Simulation summary

## 4H-SiC, C_i–N_i, lowest-energy structure taken separately for each charge
DFT-HSE06 results
remark: not checked against measurements
change in formation energy at a hydrostatic volume change of -1.5% (charge +1, Fermi level at the valence band top): 407 meV
change in formation energy at a hydrostatic volume change of +1.5% (charge +1, Fermi level at the valence band top): -393 meV
change in formation energy at -2% biaxial strain in the (001) plane (charge +1, Fermi level at the valence band top): 1524 meV
change in formation energy at +2% biaxial strain in the (001) plane (charge +1, Fermi level at the valence band top): -1265 meV
change in formation energy at -1% strain under uniaxial stress along [100] in the most favourable orientation (charge +1, Fermi level at the valence band top): 56 meV
change in formation energy at +1% strain under uniaxial stress along [100] in the most favourable orientation (charge +1, Fermi level at the valence band top): -383 meV

## Si, N_Si–Te_Si, lowest-energy structure taken separately for each charge
DFT-HSE06 results
change in formation energy at a hydrostatic volume change of -1.5% (charge +1, Fermi level at the valence band top): -92 meV
change in formation energy at a hydrostatic volume change of +1.5% (charge +1, Fermi level at the valence band top): 86 meV
change in formation energy at -2% biaxial strain in the (001) plane in the most favourable orientation (charge +1, Fermi level at the valence band top): -89 meV
change in formation energy at +2% biaxial strain in the (001) plane in the most favourable orientation (charge +1, Fermi level at the valence band top): 287 meV
change in formation energy at -1% strain under uniaxial stress along [110] in the most favourable orientation (charge +1, Fermi level at the valence band top): -42 meV
change in formation energy at +1% strain under uniaxial stress along [110] in the most favourable orientation (charge +1, Fermi level at the valence band top): -9 meV

## ZnO, Ga_Zn–V_Zn, lowest-energy structure taken separately for each charge
DFT-HSE06 results
remark: not checked against measurements
change in formation energy at a hydrostatic volume change of -1.5% (charge 0): 14 meV
change in formation energy at a hydrostatic volume change of +1.5% (charge 0): -32 meV
change in formation energy at -2% biaxial strain in the (001) plane (charge 0): -29 meV
change in formation energy at +2% biaxial strain in the (001) plane (charge 0): -51 meV
change in formation energy at -1% strain under uniaxial stress along [100] in the most favourable orientation (charge 0): -4 meV
change in formation energy at +1% strain under uniaxial stress along [100] in the most favourable orientation (charge 0): -8 meV

## zinc blende ZnS, Co_Zn defect, lowest-energy structure taken separately for each charge
DFT-HSE06 results
remark: not checked against measurements
change in formation energy at a hydrostatic volume change of -1.5% (charge -1, Fermi level at the valence band top): -26 meV
change in formation energy at a hydrostatic volume change of +1.5% (charge -1, Fermi level at the valence band top): 23 meV
change in formation energy at -2% biaxial strain in the (001) plane in the most favourable orientation (charge -1, Fermi level at the valence band top): -94 meV
change in formation energy at +2% biaxial strain in the (001) plane in the most favourable orientation (charge -1, Fermi level at the valence band top): -80 meV
change in formation energy at -1% strain under uniaxial stress along [110] in the most favourable orientation (charge -1, Fermi level at the valence band top): -54 meV
change in formation energy at +1% strain under uniaxial stress along [110] in the most favourable orientation (charge -1, Fermi level at the valence band top): -25 meV